Calculated properties

Ru(cyclo[C(CH₂CH₂)CHCHCHCH]) on the Ru(10-11) surface / rev-vdW-DF2 / shortest Ru_ads–Ru_surf distance: 2.47 Å / minimum bond length from adsorbed-species carbon to surface ruthenium: 2.19 Å / minimum bond length from adsorbed-species hydrogen to surface ruthenium: 2.00 Å / C–H bond length in the adsorbate: 1.15 Å / d_max(C-C) within the adsorbate: 1.54 Å / maximum Ru-C bond length within the adsorbate: 2.30 Å